Computed values

Crystal & Symmetry & System & Functional & Formation energy [eV per atom] & experimental value \\
\hline
NaNi$_2$S$_3$ & P-3m1 & - & r2SCAN+rVV10 & -0.66 & - \\
ScTaB3 & Cmcm & no spin & r²SCAN & -0.89 & - \\
CsCrVF$_6$ & Imma & - & r2SCAN+U & -3.11 & - \\
Ca$_3$Fe$_3$O$_8$ & Cm & - & r2SCAN+U & -2.34 & - \\
Np$_2$BrCl$_7$ & P1 & - & r2SCAN+rVV10 & -2.11 & - \\
NaCl-type LaP & - & - & r²SCAN & -1.82 & formation enthalpy -72.2 kcal/mol, or -1.57 eV/atom (NaCl type) \\
LaCCl & C2/m & - & r2SCAN+rVV10 & -1.54 & - \\
NdMn$_6$Sn$_6$ & Immm & - & r²SCAN & -0.20 & - \\
Cs$_2$O$_2$ & Cmce & - & r²SCAN & -1.13 & Cs2O2 (Immm): formation enthalpy -497.87 kJ/mol (298.15 K) \\
Be$_2$AlCrO$_5$ & Cc & - & GGA-PBE & -2.48 & - \\
KCu3Te2 & R-3m & no spin & HSE06+D3 & -0.40 & - \\
Ti$_5$Cu$_4$As$_4$ & I4/m & - & r²SCAN & -0.66 & - \\
Cs2KMnF6 & I4/mmm & - & r2SCAN+rVV10 & -3.09 & - \\
CmBO3 & P21/c & - & r2SCAN+rVV10 & -3.16 & - \\
Li$_3$TaSe$_4$ & I-42m & - & HSEsol & -1.10 & - \\
NbCo$_2$Zn & I4/mmm & - & r²SCAN & -0.18 & - \\